When rhombohedral Ga₂TiF₆ (No. 160) is calculated with PBEsol, the D_calc is 2.80 g/cm³.

We ran r²SCAN on orthorhombic TiTaH₃ (No. 65) and found that its net spin moment is 0.00 μ_B/atom.

When TaSb (P-6m2) is calculated with PBEsol, the theoretical bandgap is 0.00 eV.

We ran r²SCAN on orthorhombic La₂NICl₂ (No. 46) and found that its D_calc is 4.94 g/cm³, its decomposition energy (negative if stable) is 5 meV atom⁻¹ and its cohesive energy (E_coh) is 5.07 eV atom⁻¹.

When orthorhombic Rb₂Po₂O₅ (No. 44) is calculated with r²SCAN, the mean atomic volume is 19.4 A^3/atom.

We ran r²SCAN on hydrogen chloride phase III and found that its formation energy per atom is -0.58 eV atom⁻¹.

When rhombohedral Sc₂Mg₃Cd₃ (No. 160) is calculated with PBEsol, the theoretical bandgap is 0.00 eV.

When Ti4Mo2ZnGe (R3m) is calculated with r²SCAN, the D_calc is 6.95 g/cm³, the cohesive energy (E_coh) is 4.50 eV atom⁻¹ and the Fermi-level density of states is 0.887 per eV per atom.

We ran PBEsol, Reuss's bound at 300 K on Tb2RuIn (Fm-3m) and found that its bulk modulus in the Reuss approximation at room temperature calculated with the PBEsol functional is 90.5 GPa.

When LiCuSb (F-43m) is calculated with r²SCAN, the r2SCAN logarithmically averaged phonon energy ħω_log is 15.1 meV and the λ⟨ω²⟩ (r2SCAN) is 143 meV².

We ran r²SCAN on cubic TlPb₃ (No. 221) and found that its mean atomic volume is 30.7 A^3/atom.

When hexagonal SrAgP (No. 194) is calculated with r²SCAN+rVV10, averaged at 300 K, the average effective mass of holes is 0.20 m0.

We ran r²SCAN on LuB2C2 (P4/mbm) and found that its D_calc is 7.57 g/cm³, its decomposition energy (negative if stable) is 30 meV atom⁻¹, its cohesive energy (E_coh) is 6.87 eV atom⁻¹ and its Fermi-level density of states is 0.15 per eV per atom.

When CaNbPt (F-43m) is calculated with r²SCAN, the mean atomic volume is 23.2 A^3/atom.

We ran r²SCAN on Rb2SbClF4 (Cmcm) and found that its highest zone-centre vibrational wavenumber excluding the longitudinal-optical (LO) shift is 450 cm⁻¹, its wavenumber of the most intense Raman band in the 120–400 cm⁻¹ region is 267 cm⁻¹, its absolute Raman efficiency of the dominant line in the 120–400 cm⁻¹ window is 22.0 10⁻⁹ per cm and steradian, its total Raman scattering efficiency in the 120–400 cm⁻¹ range (excluding LO modes) is 86.1 10⁻⁹ per cm and steradian and its peak area of the strongest Raman mode in the 120–400 cm⁻¹ region normalized to the area of the entire spectrum is 14 %.

When monoclinic Ra₂LaNbO₆ (No. 12) is calculated with r²SCAN, the D_calc is 7.73 g/cm³, the decomposition energy (negative if stable) is -31 meV atom⁻¹ and the cohesive energy (E_coh) is 6.27 eV atom⁻¹.

We ran r²SCAN on trigonal YInTeO₆ (No. 150) and found that its effective electron mass mn* in the direction of lowest mass is 0.40 m0, its effective electron mass mn* in the direction of largest mass is 0.44 m0, its electron density-of-states effective mass is 0.40 m0, its energy of the next band above the CBM at the same k-point, relative to the CBM is 1.44 eV, its minimum CB to CB+1 separation ΔE_min around the CBM is 1.31 eV and its energy of the lowest opposite-spin conduction state above the conduction band minimum is 0.00 eV.

We ran Boltzmann equation in PET-MAD (on a structure that the potential relaxed and DFT didn't) on monoclinic Au₂InAlS₄ (No. 10) (temperature: 300) and found that its κ-weighted median phonon MFP (MLIP, BTE, 300 K) is 28.4 nm.

We ran PBEsol on hexagonal Hf₅NiSb₃ (No. 193) and found that its fully quasi-harmonic average linear thermal expansivity at room temperature using the PBEsol functional is 10.5 10⁻⁶/K, its fraction of the positive thermal expansion canceled by negative-Grüneisen modes at room temperature (PBEsol) is 0.0 % and its mismatch between the PBEsol mean linear thermal expansion coefficient over 300–1000 K and 8 × 10⁻⁶ K⁻¹ is 2.4 10⁻⁶/K.

When monoclinic AlRhO₃ (No. 12) is calculated with r²SCAN, the ion-clamped dielectric constant is 5.18, the wavenumber of the lowest optical phonon at the Γ point is 141 cm⁻¹, the highest zone-centre vibrational frequency including the LO shift is 885 cm⁻¹ and the average frequency ω_avg of the polar lattice vibrations is 466 cm⁻¹.

We ran PBEsol on B1 thorium monocarbide and found that its formation energy per atom is -0.26 eV atom⁻¹. When ThC (Fm-3m) is measured, the formation enthalpy is -29.6 kcal/mol (single crystal, 298 K).

We ran r²SCAN, of the electrons alone, at long wavelengths on LiIn5Te8 (P-42m) and found that its birefringence Δn is 0.054 and its real part of the refractive index is 2.902.

We ran DD-RSH-CAM with spin-orbit coupling on defect chalcopyrite cadmium indium telluride (No. 82) and found that its theoretical DD-RSH-CAM direct–fundamental gap difference Eg,dir − Eg is 0.00 eV.

We ran r²SCAN+rVV10 on rhombohedral TlAsS₂ (No. 148) and found that its pressure derivative of the average refractive index (dn/dP) is 171.81 10⁻³ per GPa, its largest stress-optical coefficient is 90.23 per TPa, its max. AOFM for longitudinal acoustic waves is 974.7 10⁻¹⁵ s³/kg and its highest value of the Brillouin figure n⁷p²/(ρv) is 9987.7 10⁻⁹ m² s/kg.

We ran r²SCAN on tetragonal Sr₂IrH₅ (No. 107) and found that its mean atomic volume is 13.9 A^3/atom.

We ran r²SCAN+rVV10 on trigonal ZnP₂S₃ (No. 143) and found that its formation energy per atom is -0.40 eV atom⁻¹.

We ran r²SCAN on tetragonal Nb₃H (No. 119) and found that its net spin moment is 0.00 μ_B/atom.

When rhombohedral V₃Co₃Ni₁₇P₆ (No. 160) is calculated with r²SCAN, the net spin moment is 0.19 μ_B/atom.

We ran r²SCAN on monoclinic TlCrGeS₄ (No. 6) and found that its theoretical bandgap is 0.72 eV.

When hexagonal antimony trichloride (No. 176) is calculated with r²SCAN, the mean atomic volume is 29.5 A^3/atom.

We ran r²SCAN on Li10PbSi2O10 (C2/m) and found that its D_calc is 3.61 g/cm³, its decomposition energy (negative if stable) is 1 meV atom⁻¹ and its cohesive energy (E_coh) is 4.81 eV atom⁻¹.

When trigonal SrCd₂Sb₂ (No. 164) is calculated with r²SCAN+rVV10, averaged at 300 K, the average effective mass of holes is 0.29 m0.